Formula & Symmetry & Functional & Result \\
\hline
Mg2Zn2S3Te & Cmmm & PET-OMat-S (machine-learned potential) & min. optical phonon freq. at Γ (imag. as negative) -113.1 1/cm \\
Ti2W & C2/m & SevenNet-l3i5 (machine-learned potential) & V/N 16 Å^3/atom \\